Calculated properties

crystal  space group  system  theory  remark  result
niobium-doped α-Ga2O3 (R-3c), 6.25% Ga-site substitution, 2.6×10²¹ cm⁻³  -  without spin-orbit coupling, periodic arrangement of neutral dopant atoms, undoped bulk r2SCAN cell dimensions  TASK on r2SCAN geometries  not checked against measurements  computed Nb d in-gap level position (majority spin, mean) relative to the valence band maximum 4.50 eV; computed Ed,min − EV for the majority-spin Nb d level in the gap 4.47 eV; computed majority-spin Nb d gap-level top, E − E_VBM 4.54 eV; percent occupancy of the majority-spin Nb d level in the forbidden gap 100 %; Nb character of the majority spin in-gap Nb d level 80 %
bare NiSi(010), in the setting Pnma, whose b is the shortest axis  -  N atom (bonded to 2 C and Si, and to Si of the surface) of intact adsorbed SiH3(NMe2), coverage 0.89 per nm²  r2SCAN ΔSCF on r2SCAN+rVV10 geometries  its lab check passed, but had no case like this; the thin slab distorts; the surface is metastable, as it has a lower form  BE(N 1s) relative to the Fermi edge with single-line experimental calibration 400.09 eV
NH2/H-terminated Si(100)-(2×1) (one of each per dimer, all NH2 on the same side of the dimer row)  -  surface Si atom (bonded to H and 2 Si, and to C of the adsorbate; 1.6 Å below the adsorbate-free surface's top heavy atom) beside reacted C2H4 (inserted into a surface Si-Si bond), coverage 0.85 × 10¹⁴ cm⁻²  r2SCAN+rVV10  other products may be lower  length of the Si–H bond 1.50 Å; shortest Si–Si bond length 2.34 Å; longest Si–Si bond length 2.36 Å; bond length between surface Si and adsorbate C 1.90 Å
F-43m BAs with [Ge_B] = 1.1×10²¹ cm⁻³ (3.12% of B sites)  -  without spin-orbit coupling, periodic arrangement of neutral dopant atoms, undoped bulk r2SCAN cell dimensions  HSE06 on r2SCAN geometries  not checked against measurements  rigid-band Fermi level above the CBM of the pristine host at the same electron density 0.307 eV; electronic density of states at EF from the undoped band structure, rigidly filled with the same number of conduction electrons 6.7e+21 per eV per cm³
TiSi2  Cmcm  Br migration by the interstitial mechanism, at rest Br takes a site of Si and pushes that atom out  RPBE on rescaled r2SCAN geometries  not checked against measurements; the lowest interstitial has a host atom off its site, which may take a high barrier to reach; the small cell strains the saddle, raising its energy; one hop wasn't confirmed by a DFT saddle, so a barrier may be higher; a lower path may have been missed; reaching this path from the most stable site may cost more  migration energy Em within the (010) plane excluding ZPE 1.43 eV; ZPE-corrected (010) in-plane migration barrier (ZPE from r2SCAN) 1.43 eV
2H-WSe2  P63/mmc  N on Se's site next to Nb on W's site, 2H polytype, at the measured lattice, charge -1, Cs symmetry, local vibrational mode: the 2nd highest of 3  RPBE  -  harmonic vibrational frequency 551 cm-1
bare monoclinic HfO2(-111)  -  N atom (in C2H6N; bonded to 2 C, and to Hf of the surface; N-C 1.47 Å, N-surface Hf 2.14 Å) of the adsorbed product of the step Hf(NMe2)3* → Hf(NMe2)2* + NMe2* (earlier: Hf(NMe2)4 dissociates at its bond to NMe2), coverage 0.76 per nm²  r2SCAN+rVV10  the product may have lower forms  height along the surface normal, measured from the adsorbate-free slab's topmost heavy atom 0.5 Å
the aqueous cleavage of the Si-N bond of SiF3-N(SiH3)2 (a cluster model of silicon nitride) by F⁻  -  1 further explicit water, etchant at 1 mol/L, associative path  LC-ωPBE-D3(BJ)/SMD//B3LYP-D4  this method missed its lab check; with so few waters the barrier may be far off; ωB97M-V's Si-N barriers are far below those from measured etch rates  maximum Gibbs energy rise from the reactants or any minimum to a later transition state at 25 °C 70.0 kJ mol⁻¹; log10(k_Eyring/s⁻¹) per bond at 25 °C with 1 mol/L etchant 0.5
tetragonal germanium dioxide  -  substitutional Mo impurity at the Ge site (Mo_Ge), charge 0, spin 1, about D2h symmetry, nucleus: Ge with 6 O at 1.86 to 1.91 Å, 3.47 Å from the atom with the most spin, mean of 4 alike  r2SCAN on HSE06 geometries  -  ⁷³Ge quadrupolar coupling constant 17.6 MHz; ∫(ρ↑ − ρ↓) dV over the atom's Voronoi cell 0.007 electrons
gaseous SiHMe3  -  name: trimethylsilane  G0W0@ωB97X-D3(BJ)//ωB97X-D3(BJ)  not checked against measurements  ionization energy of occupied level 8, counted from the highest, degenerate levels grouped 22.1 eV; ionization energy of occupied level 9, counted from the highest, degenerate levels grouped 23.1 eV
the reaction RhH(PF3)4* → Rh(PF3)4* + H* on Rh(111) precovered with 5.7 CO per nm²  -  1.57 nm² cell  RPBE//rev-vdW-DF2  any barrier to entering the layer is left out  transition-state energy relative to the gas-phase reactant 2.50 eV
zinc-blende AlAs  F-43m  O on As's site, net spin 0 μB at charge +1 and 1 μB at charge 0  DD-r2SCAN  such values missed their lab check  vertical photoluminescence energy for electron capture at charge +1 0.45 eV; vertical absorption energy for exciting an electron from the defect at charge 0 to the conduction band 1.43 eV; vertical transition energy for radiative hole capture, initial charge state 0 0.92 eV; vertical valence-band-to-defect transition energy, initial charge +1 1.89 eV